Simulation summary

amorphous-phase InGaZnO4, Ga atom (with a share of the trapped electrons; neighbours O at 1.92, 1.93 and 1.96 Å; nearest metal Zn at 2.49 Å; 1.6 Å from the defect) at an O vacancy holding one H (charge -1; as H on metal; the missing O was bonded to 2 Ga and 1 Zn; nearest metals Ga at 1.6 Å, Zn at 1.6 Å, Ga at 1.9 Å, Zn at 3.6 Å and Ga at 3.8 Å) by LAK on r²SCAN geometries (remark: such values missed their lab check; a learned potential made the glass; metals trap two of the electrons, and in HSE06 such forms are almost never as stable as charge +1; includes a lasting rearrangement of the glass) -> nuclear quadrupole coupling constant C_Q of ⁷¹Ga 27.5 MHz, EFG asymmetry parameter η 0.74